Simulation summary

crystal; symmetry; theory; result
PdPt6Sb2; Immm; r2SCAN; "average atomic basin volume of palladium from Bader analysis 15.5 Å³; average atomic basin volume of platinum from Bader analysis 18.0 Å³; average atomic basin volume of antimony from Bader analysis 16.6 Å³"
Li6Fe2O7; P-1, no. 2; r2SCAN+U; "average atomic basin volume of lithium from Bader analysis 3.0 Å³; average atomic basin volume of iron from Bader analysis 7.0 Å³; average atomic basin volume of oxygen from Bader analysis 14.7 Å³"
CsFeVF6; Imma, no. 74; r2SCAN+U; "average atomic basin volume of cesium from Bader analysis 38.4 Å³; average atomic basin volume of iron from Bader analysis 9.6 Å³; average atomic basin volume of vanadium from Bader analysis 7.7 Å³; average atomic basin volume of fluorine from Bader analysis 14.9 Å³"
NbFe4Al3; P4/mmm, no. 123; r2SCAN; "average atomic basin volume of niobium from Bader analysis 13.9 Å³; average atomic basin volume of iron from Bader analysis 16.5 Å³; average atomic basin volume of aluminum from Bader analysis 7.9 Å³"
MnCo5Ga4; P4/mmm, no. 123; r2SCAN; "average atomic basin volume of manganese from Bader analysis 10.6 Å³; average atomic basin volume of cobalt from Bader analysis 12.1 Å³; average atomic basin volume of gallium from Bader analysis 11.5 Å³"
Sc2Rh3In; P4/mmm; r2SCAN; "average atomic basin volume of scandium from Bader analysis 9.9 Å³; average atomic basin volume of rhodium from Bader analysis 21.1 Å³; average atomic basin volume of indium from Bader analysis 15.6 Å³"
ScMg5; Cmmm, no. 65; r2SCAN; "average atomic basin volume of scandium from Bader analysis 18.3 Å³; average atomic basin volume of magnesium from Bader analysis 23.6 Å³"
K6SbO5Br; F-43m; r2SCAN+rVV10; "average atomic basin volume of potassium from Bader analysis 22.8 Å³; average atomic basin volume of antimony from Bader analysis 14.0 Å³; average atomic basin volume of oxygen from Bader analysis 21.2 Å³; average atomic basin volume of bromine from Bader analysis 56.9 Å³"
La3Rh2Ag2Si4; Immm, no. 71; r2SCAN; "average atomic basin volume of lanthanum from Bader analysis 21.8 Å³; average atomic basin volume of rhodium from Bader analysis 19.6 Å³; average atomic basin volume of silver from Bader analysis 23.3 Å³; average atomic basin volume of silicon from Bader analysis 18.9 Å³"
Ba2PuZrO6; Fm-3m, no. 225; r2SCAN+U; "average atomic basin volume of barium from Bader analysis 23.9 Å³; average atomic basin volume of plutonium from Bader analysis 15.3 Å³; average atomic basin volume of zirconium from Bader analysis 9.9 Å³; average atomic basin volume of oxygen from Bader analysis 14.5 Å³"
BaSi2As2; P42mc; r2SCAN+rVV10; "average atomic basin volume of barium from Bader analysis 26.8 Å³; average atomic basin volume of silicon from Bader analysis 17.8 Å³; average atomic basin volume of arsenic from Bader analysis 31.2 Å³"
Hf4CoRu3; Pmmm; r2SCAN; "average atomic basin volume of hafnium from Bader analysis 13.2 Å³; average atomic basin volume of cobalt from Bader analysis 17.0 Å³; average atomic basin volume of ruthenium from Bader analysis 21.2 Å³"
Mo2FeNi; P4/mmm, no. 123; r2SCAN; "average atomic basin volume of molybdenum from Bader analysis 14.3 Å³; average atomic basin volume of iron from Bader analysis 11.8 Å³; average atomic basin volume of nickel from Bader analysis 12.5 Å³"
C9H10O4; P21, no. 4; r2SCAN+rVV10; "average atomic basin volume of carbon from Bader analysis 9.3 Å³; average atomic basin volume of hydrogen from Bader analysis 5.5 Å³; average atomic basin volume of oxygen from Bader analysis 16.1 Å³"
NbRh5Ge; P4/mmm, no. 123; r2SCAN; "average atomic basin volume of niobium from Bader analysis 11.9 Å³; average atomic basin volume of rhodium from Bader analysis 16.0 Å³; average atomic basin volume of germanium from Bader analysis 12.3 Å³"
V3Rh2Ir; Ima2, no. 46; r2SCAN; "average atomic basin volume of vanadium from Bader analysis 9.6 Å³; average atomic basin volume of rhodium from Bader analysis 17.0 Å³; average atomic basin volume of iridium from Bader analysis 18.9 Å³"